{"compound": "cleavage of the Si–Ge bond by aqueous HF2⁻ in the Si(OH)F2-GeH3 cluster model of SiGe", "system": "microsolvated by 3 extra waters, 1 mol/L etchant, associative route, not the most favorable path found", "method": "LC-ωPBE-D3(BJ)/SMD//B3LYP-D4", "remark": "this method missed its lab check; ωB97M-V's barriers for Ge and SiGe are far above those from measured etch rates", "largest free energy barrier at 25 °C measured from the reactants or any preceding minimum [kJ/mol]": 68.1}
{"compound": "vacant O site near the boundary between HfO2/SiO2 and a Si0.75Ge0.25(001) layer constrained to the in-plane Si lattice constant", "system": "2.5 Å from the upper (001) face of Si0.75Ge0.25, interface 1, into amorphous SiO2, 2 Si bonded", "method": "TASK", "remark": "one site in one model; the same calculation in HSE06 missed its lab check", "effective correlation energy U_eff at charge state +1 [eV]": -2.46}
{"compound": "4H-SiC", "space_group": "P63mc", "system": "Cl on C's site next to Ti on Si's site, 4H polytype, charge +2, spin 1/2, on the quasi-cubic site of C and the quasi-cubic site of Si, about Cs symmetry, nucleus: Si with 3 C at 1.82 to 1.83 Å and 1 Cl at 2.28 Å, 3.9 Å from the atom with the most spin, mean of 2 alike", "method": "PBEsol on HSE06 geometries", "net spin within the atom's Voronoi cell [electrons]": 0.024}
{"compound": "ZnTe", "space_group": "F-43m", "system": "Al on Zn's site next to a vacancy of Zn, charge -1, Cs symmetry, local vibrational mode: the 3rd highest of 3", "method": "RPBE at r2SCAN's lattice", "harmonic wavenumber for a supercell of 64 lattice sites with single-k-point sampling [cm-1]": 291}
{"compound": "MgCl2-on-SnS2 parallel bilayer in AbC CaB stacking (sites lettered from the bottom, anions in capitals)", "system": "stacking written from the bottom layer up, anion sites capitalized, lattice mismatch fully accommodated by strain", "method": "optB86b-vdW", "remark": "not checked against measurements", "E − E(AbC AbC) [meV per unit cell]": 56.81, "interlayer spacing d (between the facing atomic planes) [Å]": 3.653, "Δφ (electrostatic potential in vacuum, above minus below) [mV]": 54.2}
{"compound": "missing Si atom near the Al2O3/4H-SiC(0001) interface", "system": "3-C, 1-O bonded site 0.8 Å into 4H-SiC from interface 1, Si face (0001) against Al2O3", "method": "r²SCAN", "remark": "one site in one model; a metastable level in HSE06; the defect moves or rebonds away from this site; a broken-symmetry spin state; the same calculation in HSE06 missed its lab check", "Fermi level above the 4H-SiC VBM at which charge states +1 and 0 have equal formation energy [eV]": 1.72}
{"compound": "Ge(100)-(2×1), with one OH and one H on each dimer, and every OH on the same side of the row", "system": "Cl atom (in Cl3Hf; bonded to Hf; one of 3 alike) of reacted HfCl4 (split into Cl3HHfO (with OH from the slab, on O) and Cl (on Ge)), coverage 0.78 per nm²", "method": "r2SCAN on r2SCAN+rVV10 geometries", "remark": "other products may be lower", "atoms-in-molecules (AIM) charge on Cl in the ground state [e]": -0.63, "Q_Bader of Cl (final state, incl. core-hole charge) [e]": 0.10, "gain in QTAIM electron population of the adsorbate due to the core hole (exaggerates the charge transfer)": 0.20, "difference between the highest and lowest initial-state Cl 2p3/2 shifts of like atoms [eV]": 0.68}
{"compound": "aqueous Si(OH)3-Si(OH)3", "system": "initial state, bond at the dash not yet attacked", "method": "ωB97M-V/SMD//B3LYP-D4", "Si-Si WBO (bond to leaving group)": 0.81, "intrinsic atomic orbital (IAO) charge on the Si center [e]": 1.48, "IAO charge on the leaving Si [e]": 1.48, "HOMO energy [eV]": -10.017, "LUMO energy (may be a diffuse state) [eV]": 0.655}
{"compound": "reaction FeCl2(CO)2(g) + e⁻ → FeCl2(CO)⁻(g) + CO⁺(g) + e⁻", "method": "CCSD(T)//ωB97X-D3(BJ)", "remark": "not checked against measurements; spin-contaminated", "thermodynamic threshold energy at 0 K [eV]": 12.19}
{"compound": "amorphous In-Ga-O with In:Ga = 2:1", "system": "O atom (bonded to 2 In and 2 Ga; 2.78 Å from the defect) at interstitial H (charge +1; as a hydroxyl; nearest metals In at 2.5 Å, Ga at 2.6 Å, In at 2.6 Å, Ga at 2.8 Å and In at 2.8 Å)", "method": "HSE06 on r2SCAN geometries", "remark": "such values missed their lab check; a learned potential made the glass", "nuclear quadrupole coupling constant C_Q of ¹⁷O [MHz]": 3.32}
{"compound": "cassiterite (tin dioxide)", "system": "point defect Ni_Sn, charge +1, spin 1/2, about C2v symmetry, nucleus: Sn with 6 O at 2.02 to 2.30 Å, 2.3 Å from the atom with the most spin, mean of 2 alike", "method": "PBEsol on HSE06 geometries", "net spin within the atom's Voronoi cell [electrons]": -0.004}
{"compound": "Ta(110) with 0.8 Cl per nm² on its terrace", "system": "etch step *TaCl2 + *Cl → TaCl3(g) (the Ta is an adatom, and takes Cl from the terrace), 1.23 nm² cell", "method": "rev-vdW-DF2//r2SCAN+rVV10", "remark": "not checked against measurements", "ΔE to the separated products [eV]": 5.31, "E(adsorbed product, lowest form found) − E(reactant state) [eV]": 0.23, "negative of the adsorption energy of the gaseous product in its most stable adsorbed form found [eV]": 5.08}